Simulation summary

Li2NaSb (Fm-3m), lattice fixed to that of Li2NaBi
functional: DFT-LDA
lowest zone-center optical phonon frequency (negative if imaginary): 126.5 cm^-1

GaN, +4.5% shear deformation between [1-100] and [0001]
functional: PET-OMat-S (machine-learned potential)
lowest zone-center optical phonon frequency (negative if imaginary): 137.9 cm^-1

LiInW2O8 (P2)
functional: PET-OMAD-S+D3(BJ) (machine-learned potential)
lowest zone-center optical phonon frequency (negative if imaginary): 84.70 cm^-1

Li2ThN2 (P-3), under 9 GPa
functional: r²SCAN
lowest zone-center optical phonon frequency (negative if imaginary): 23.74 cm^-1
average high-frequency dielectric constant: 6.361
n_avg (long-wavelength limit, mean over directions): 2.522
refractive index difference n_e − n_o: -0.367

GaTe, two-dimensional structure
functional: GGA-PBE
lowest zone-center optical phonon frequency (negative if imaginary): 40.67 cm^-1

W2O3S3 (Cmmm)
functional: GGA-PBEsol
lowest zone-center optical phonon frequency (negative if imaginary): -66.37 cm^-1

HfZn3 (Pm-3m)
functional: PET-OMAD-S (machine-learned potential)
lowest zone-center optical phonon frequency (negative if imaginary): 107.1 cm^-1

YTaO4 (P-4m2)
functional: GGA-PBEsol
lowest zone-center optical phonon frequency (negative if imaginary): -166.9 cm^-1

layered α-LiAlO2
functional: SevenNet-0 (machine-learned potential)
lowest zone-center optical phonon frequency (negative if imaginary): 227.0 cm^-1

Na4IrO4 (I4/m)
functional: GGA-PBE
lowest zone-center optical phonon frequency (negative if imaginary): 158.8 cm^-1

zinc-blende GaSb (F-43m), +0.8% uniaxial strain along [001]
functional: PBE+D3
lowest zone-center optical phonon frequency (negative if imaginary): 212.7 cm^-1

NdAuPb (P-3m1)
functional: SevenNet-0 (machine-learned potential)
lowest zone-center optical phonon frequency (negative if imaginary): 42.63 cm^-1